Computed values

According to r2SCAN+rVV10, RbKTl2Te2 (P-3m1) has an effective mass of electrons in the (001) plane of 0.35 m_0 and an electron effective mass along the c axis of 1.7 m_0.

At the r²SCAN level, Y3NiSn7 (Amm2) shows an interband contribution to ε2 at 3 eV of 16 and an interband contribution to ε2 at 5 eV of 6.9.

According to r²SCAN, LiCaMoO4Cl (P21/m) has a main component Vzz of the EFG tensor at Li of -0.172 ×10²¹ V/m², a (Vxx − Vyy)/Vzz at the Li site of 0.35, an absolute value of the nuclear quadrupole coupling constant of lithium of 0.166 MHz, a maximum lithium nuclear quadrupole resonance (NQR) frequency of 0.085 MHz, a main component Vzz of the EFG tensor at Ca of 2.35 ×10²¹ V/m² and a (Vxx − Vyy)/Vzz at the Ca site of 0.26.

At the r2SCAN+rVV10 level, OsC6N4H8Cl4 (No. 2) shows a net magnetization of 0.00 μ_B/atom.